Crystal, Space group, System, Method, Remark, Result
CdMn2Br6, -, "substitutional selenium on the bromine site (Se(Br)) in a sheet, 1 in every 24 substituted", GGA-PBEsol, -, CBM depth below vacuum 5.45 eV
SrCaAg3, "Cmcm, orthorhombic", -, HSE, doubtful: it includes the strain energy of another functional's geometry, formation enthalpy -0.26 eV atom⁻¹
HfPtS3Se, "Pm, monoclinic", -, r²SCAN+D3(BJ), -, calculated smallest direct gap 1.130 eV
IrPtSn4, "P4/mmm, tetragonal", "substitutional copper on the iridium site (Cu(Ir)), 1 in every 4 substituted", HISS, doubtful, D(E) averaged from about 0.4 eV below to about 0.4 eV above E_F 0.233 states/eV per atom